Simulation summary

When the TeO3(10-10) surface (space group R-3c) (7.2 Å thick film) is calculated with MS0, the VBM depth below vacuum is 8.50 eV.
We ran DFT-PBEsol on the CrCo5(010) surface (space group Cm) (3.7 Å thick film) (remark: doubtful) and found that its magnetic moment is 1.14 μ_B/atom.
When a freestanding sheet of ZrReS4 (space group C2/m) (N = 3 layers) is calculated with rVV10, the DOS within ~0.2 eV of EF is 0.417 states/eV per atom.
We ran SOGGA11 on a neutral vacant silicon site (VSi) (site 4 of 9) in ordered Sn0.25Si0.75 (space group P3m1) (in the silicon-rich limit, using a cell of 36 atoms) (remark: doubtful: it includes the strain energy of another functional's geometry) and found that its ΔEf is 3.05 eV.
We ran v2-sregTM on the Pd8SbP2(100) surface (space group C2/m) (10.6 Å thick film) and found that its computed band-gap energy is 0.00 eV.
When o-HfO2 (space group Pca21) is calculated with DFT-PBEsol, the optical transition energy (median) is 9.007 eV.
When the L12 ZrAl3(111) surface (space group Pm-3m) (9.4 Å thick film) is calculated with PET-OMat-S (machine-learned potential), the specific surface energy is 1.10 J/m².
We ran GAM on the Cs2PoI6(111) surface (space group Fm-3m) (20.3 Å thick film) and found that its EA is 4.12 eV.
When the B3P2As(11-20) surface (space group P3m1) (8.1 Å thick film) is calculated with SCAN+rVV10, the EA is 5.00 eV.
When CaAu4Ag2 (space group I4/mmm) is calculated with DFT-PBEsol, the incompressibility is 112 GPa.
We ran HISS on the La2PtPd(11-20) surface (space group R-3m) (4.2 Å thick film) and found that its computed band-gap energy is 0.00 eV.
When neutral silicon on the tin site (SiSn) in SnSi5CGe5 (space group Pmm2) (relative to the pure elements, supercell of 48 atoms) is calculated with DFT-HSE06 (remark: doubtful: it includes the strain energy of another functional's geometry), the ΔEf is -0.58 eV.
When the H2InPO5(100) surface (space group P-1) (10.4 Å thick film) is calculated with DFT-HSE06, the specific surface energy is 0.94 J/m².
When the Ca2MgNi2(100) surface (space group Immm) (8.3 Å thick film) is calculated with DFT-r2SCAN, the DOS within ~0.2 eV of EF is 0.595 states/eV per atom.
When the CaPtP(11-20) surface (space group P63/mmc) (6.0 Å thick film) is calculated with r²SCAN+SOC (remark: doubtful: it includes the strain energy of another functional's geometry), the specific surface energy is 1.33 J/m².
When Se substituting for Te in In4TeS3 (space group Pm) (1 in 4) is calculated with DFT-HSE06 (remark: doubtful: it includes the strain energy of another functional's geometry), the substitution energy is -0.58 eV.